crystal & space group & method & free-carrier plasma frequency [eV] & square root of the mean-square Fermi velocity [×10⁵ m/s] & electrical resistivity times electron MFP [×10⁻¹⁶ Ω m²] & lowest plasma frequency ω$_p$ [eV] & largest principal plasma frequency [eV] & ρλ along the most favorable axis [×10⁻¹⁶ Ω m²] \\
\hline
Zr$_2$Ni$_6$Rh & C2/m & r²SCAN & 3.33 & 2.51 & 12.3 & 3.09 & 3.64 & 10.1 \\
Y$_2$PdAs$_2$ & P6$_3$mc & r²SCAN & 1.37 & 3.40 & 106 & 1.04 & 1.50 & 100 \\